a-Ge$_{47}$Te$_{22}$Se$_{31}$ (at.%) by r2SCAN with HSE06's shift (remark: a learned potential made the glass) -> real part of the refractive index at 1550 nm 4.085
a-As$_{12}$Sb$_{31}$Te$_{5}$Se$_{52}$ (at.%) by r2SCAN+rVV10 (remark: a learned potential made the glass) -> harmonic vibrational heat capacity per unit mass at 100 K 0.201 J g⁻¹ K⁻¹, harmonic vibrational heat capacity per unit mass at 150 K 0.231 J g⁻¹ K⁻¹, harmonic vibrational heat capacity per unit mass at 200 K 0.245 J g⁻¹ K⁻¹, harmonic vibrational heat capacity per unit mass at 250 K 0.251 J g⁻¹ K⁻¹, harmonic vibrational heat capacity per unit mass at 300 K 0.255 J g⁻¹ K⁻¹, harmonic vibrational heat capacity per unit mass at 400 K 0.259 J g⁻¹ K⁻¹
a-SnO$_{2}$–In$_{2}$O$_{3}$–ZnO–HfO$_{2}$ (40.2 mol% SnO$_{2}$, 18.3 mol% In$_{2}$O$_{3}$, 35.5 mol% ZnO, 5.9 mol% HfO$_{2}$) by r2SCAN+rVV10 (remark: a learned potential made the glass) -> gravimetric density 6.683 g/cm^3, modulus of elasticity 118.159 GPa, average cation coordination 5.416, mean bond length 2.086 Å, energy of formation ΔE$_{f}$ -1.844 eV atom⁻¹
a-Si$_{0.94}$Ca$_{0.06}$O$_{0.74}$N$_{0.8}$ by r2SCAN+rVV10 (remark: a learned potential made the glass) -> mean Born effective charge (BEC) on calcium atoms 2.41 e, mean Born effective charge (BEC) on nitrogen atoms -2.23 e, mean Born effective charge (BEC) on oxygen atoms -1.89 e, mean Born effective charge (BEC) on silicon atoms 3.24 e
a-B$_{0.38}$Si$_{0.37}$Al$_{0.25}$O$_{0.91}$N$_{0.51}$ by r2SCAN+rVV10 (remark: a learned potential made the glass) -> gravimetric density 2.534 g/cm^3, modulus of elasticity 108.776 GPa, average cation coordination 3.685, mean bond length 1.643 Å, energy of formation ΔE$_{f}$ -2.127 eV atom⁻¹
a-O$_{45.45}$Si$_{36.36}$N$_{18.18}$, Ta-on-Si substitution by hybrid DFT (HSE06) (remark: this method missed its lab check in oxides; a learned potential made the glass; HSE06 spreads holes too much in silica) -> spread (1σ) across sites of the vertical defect level above E$_{v}$ for charge +1 to 0 0.35 eV, spread (1σ) across sites of the vertical defect level above E$_{v}$ for charge 0 to +1 0.32 eV, spread (1σ) across sites of the vertical defect level above E$_{v}$ for charge -1 to 0 0.92 eV
Fe$_{67}$Co$_{18}$Nb$_{8}$P$_{7}$ metallic glass (at.%) by DFT (r2SCAN) (remark: a learned potential made the glass) -> harmonic vibrational heat capacity per unit mass at 500 K 0.419 J g⁻¹ K⁻¹, harmonic vibrational heat capacity per unit mass at 600 K 0.423 J g⁻¹ K⁻¹
a-As$_{32}$Sb$_{31}$Te$_{37}$ (at.%) by r2SCAN+rVV10 (remark: a learned potential made the glass) -> specific mass 5.66 g/cm^3